Simulation summary

## silicon carbide (SiC) in P63mc, #186, primary Si recoil, one simulation of a 22.6 eV primary knock-on atom with 4 bonds to C on one of the crystallographically distinct 4H sites, supercell of 192 atoms at 0 K, launched towards one bonding partner roughly 3° off their axis, 3° from the direction to a bonded atom and 109° from the c axis, along a line missing the carbon atom 1.9 Å ahead by 0.1 Å
r2SCAN molecular dynamics results
PE at 413.35 fs, referenced to the perfect lattice: 9.77 eV

## beta-Si3N4 (0001) with 6.0 OH and 6.0 NH groups per nm², reaction N-H* + HfCl4 → N-HfCl3* + HCl, in-plane cell area 1.50 nm², pressure of the gas 10 Pa
transition-state theory on HSE06-D3(BJ)//r2SCAN+rVV10 results
remark: r2SCAN+rVV10 missed its lab check on sticking probabilities; a higher saddle may lie on the way; a lower path may exist; includes a surface proton's move; other bonds change too; the slab has a lower form; with estimated vibrations
log10 of the net turnover frequency in s⁻¹ at 150 °C, neglecting competing reactions: -18.4
log10 of the net turnover frequency in s⁻¹ at 250 °C, neglecting competing reactions: -12.5
log10 of the net turnover frequency in s⁻¹ at 350 °C, neglecting competing reactions: -9.3
log10 of the net turnover frequency in s⁻¹ at 450 °C, neglecting competing reactions: -8.1

## CuAl2 in I4/mcm, H-O pair (interstitial H and interstitial O), θ phase structure, 96-site supercell
PBEsol on rescaled r2SCAN geometries results
remark: not checked against measurements
binding energy of the lowest-energy configuration found (positive = attractive): 0.085 eV

## Y-Rh-In compound YRhIn in P-62m, #189, r2SCAN lattice parameters and atomic positions
PBEsol + Boltzmann transport with a constant mean free path results
remark: the same calculation in r2SCAN missed its lab check; so anisotropic that a polycrystal's value can lie far from the mean
apparent carrier density 1/(e·abs(⟨RH⟩)) at 295 K: 3.14 ×10²² cm⁻³
μH(295 K) per nm of mean free path: 1.11 cm2/V·s

## non-crystalline In–Ga–Zn oxide with [In]:[Ga]:[Zn] = 1:4:1, Ga atom (neighbours O at 1.90, 1.90 and 1.91 Å; H at 1.56 Å; nearest metal Ga at 2.92 Å; 1.56 Å from the defect) at an O vacancy holding one H (charge -1; as H on metal; the missing O was bonded to 1 In and 2 Ga; nearest metals Ga at 1.4 Å, In at 1.9 Å, Ga at 2.1 Å, In at 3.4 Å and Ga at 3.5 Å)
HSE06 ΔSCF on r2SCAN geometries results
remark: not checked against measurements; a learned potential made the glass; metals trap two of the electrons, and in HSE06 such forms are almost never as stable as charge +1; without the cell's charged background, about 0.2 eV higher per unit of positive charge
gallium 2p core-level binding energy minus its mean value in the film without defects: -0.21 eV

## amorphous InGaZnO4 quenched at 270 K/ps, O atom (neighbours Zn at 1.92 Å (which has 4 O), Ga at 1.99 Å (5 O), In at 2.05 Å (4 O), Zn at 2.14 Å (5 O); 1.76 Å from the defect) at an O vacancy (charge +2; the missing O was bonded to 2 In and 2 Zn; nearest metals Zn at 1.6 Å, Zn at 1.9 Å, In at 2.5 Å, In at 2.6 Å and Ga at 3.0 Å), broadening = 1 eV, energy calibrated to expt. ZnO peak
r2SCAN with half a core hole results
remark: such values missed their lab check; a learned potential made the glass; includes a lasting rearrangement of the glass
energy of the 5th of 5 peaks in the oxygen K-edge X-ray absorption spectrum: 546.9 eV

## SF6 on clean W(110), molecularly adsorbed at 0.88 per nm²
r2SCAN+rVV10 results
remark: this method missed its lab check; at best metastable, as a reacted form is lower in r2SCAN+rVV10
adsorption energy E_ads (negative = exothermic): -0.28 eV

## hydroxylated monoclinic ZrO2(-111), with 4.5 bridging OH per nm², reaction hexyne → C6H10* (in which its C bonds to the surface's O; hexyne = 3-hexyne), 1.33 nm² cell, gas at 10 Pa
transition-state theory on optB88-vdW//r2SCAN+rVV10 results
remark: r2SCAN+rVV10 missed its lab check on sticking probabilities; the product can fall back, so it assumes a further step that takes 1 s; with estimated vibrations
log10 of the net turnover frequency in s⁻¹ at 150 °C, neglecting competing reactions: -11.5
log10 of the net turnover frequency in s⁻¹ at 250 °C, neglecting competing reactions: -12.2
log10 of the net turnover frequency in s⁻¹ at 350 °C, neglecting competing reactions: -12.7
log10 of the net turnover frequency in s⁻¹ at 450 °C, neglecting competing reactions: -13.0

## gas-phase reaction [GaCl2(NMe2)]2 → 2 GaCl2(NMe2)
a collision-limit estimate on r2SCAN-D4//PBE0-D3(BJ) results
remark: not checked against measurements
upper-bound log10 k(p→∞) at 200 °C, with k in s⁻¹: -5.0
upper-bound log10 k(p→∞) at 300 °C, with k in s⁻¹: -0.6
upper-bound log10 k(p→∞) at 400 °C, with k in s⁻¹: 2.5

## amorphous indium zinc oxide (1:2 In:Zn) with one O replaced by N, charge 0, with N bonded to Zn at 1.96 Å, Zn at 2.02 Å, In at 2.10 Å, In at 2.48 Å
r2SCAN results
remark: a learned potential made the glass
Bader effective charge of that N: -1.18 e

## a bilayer of α-In2Se3 (fourfold side down) on α-In2Se3 (fourfold side up) midway between AcBbA BcCaB and AcBbA CaAbC stacking, at +4% biaxial strain, sites lettered from the bottom, anions in capitals
r2SCAN+rVV10 results
remark: not checked against measurements
stacking energy relative to AcBbA BcCaB: 27.34 meV per unit cell
van der Waals gap (distance between facing atomic planes): 3.204 Å

## GaAs in F-43m, recoiling As atom, bonded to 4 Ga, 144-atom cell at 0 K, kicked along [0.32 -0.48 1], 26° from pointing at a bonded neighbour, on a line that passes 1.1 Å from the Ga atom 2.2 Å ahead, one trajectory after a recoil of 17.2 eV
r2SCAN molecular dynamics results
kinetic energy of the primary knock-on atom at 6.42 fs: 15.92 eV
kinetic energy of the primary knock-on atom at 8.17 fs: 15.02 eV
kinetic energy of the primary knock-on atom at 11.87 fs: 12.31 eV
kinetic energy of the primary knock-on atom at 18.4 fs: 7.05 eV
kinetic energy of the primary knock-on atom at 26.78 fs: 5.16 eV
kinetic energy of the primary knock-on atom at 39.86 fs: 3.93 eV

## the reaction CH3CHOH* → CH3CHO* + H* on Co(0001)
RPBE//rev-vdW-DF2 results
remark: not checked against measurements
reaction energy at infinite separation of the adsorbed species: -0.55 eV

## Si(111):H (1 H per top Si), etch step (*Si)GeH(OH)2 + HF(g) + H2O(g) → *SiH + GeHF(OH)2(g) + H2O(g) (HF breaking the last Ge-Si back bond, with H2O as the proton's relay), periodic slab with a lateral area of 1.15 nm²
rev-vdW-DF2//r2SCAN+rVV10 results
remark: not checked against measurements
coadsorption energy E_coads of both reactant molecules (negative = bound): -1.11 eV
overall reaction energy (isolated reactants to isolated products): -0.15 eV
reaction energy ΔEr (free reactants to adsorbed products, desorption excluded): -0.81 eV
energy change on desorption of both gaseous product molecules: 0.67 eV

## adsorbed NH2N on Rh(111)
optB88-vdW//rev-vdW-DF2 results
remark: the same calculation in rev-vdW-DF2 missed its lab check
formation energy referenced to gas-phase NH3 and H2: 0.93 eV

## ruthenium (Ru) in P63/mmc, #194, freestanding 1.71-nm-thick (0001)-oriented thin film, thickness of 8 atomic planes
r2SCAN results
relaxed interlayer distance between layers 1 and 2 from the top: 2.050 Å
relaxed interlayer distance between layers 2 and 3 from the top: 2.139 Å
relaxed interlayer distance between layers 3 and 4 from the top: 2.136 Å